First-principles data

β-MoHg2O4 was studied in r2SCAN+rVV10, where its calculated band gap equals 2.12 eV.
Within r2SCAN+rVV10, Tl2KBr4 [P2/m] is found to have an effective mass of electrons along the crystallographic b axis of 1.0 m0, an effective electron mass at 12° to the a direction of 6.8 m0 and an electron effective mass me* at 12° from the (001) normal of 12 m0.
Within r²SCAN, SnRhPr [P-62m] is found to have a lightness (L*) of 78, a CIELAB a* of -6, a CIELAB yellow-blue coordinate b* of 4 and a C* (CIELAB color) of 7.
Within r²SCAN, Al2Cu4HfCa [P-6m2] is found to have a size of the Hf NMR quadrupolar coupling CQ of 1018 MHz, a highest Hf NQR frequency of 218 MHz, an electric field gradient Vzz at Al of 3.86 ×10²¹ V/m², an asymmetry parameter of the electric field gradient at Al of 0.00, a size of the Al NMR quadrupolar coupling CQ of 13.7 MHz and a highest Al NQR frequency of 4.10 MHz.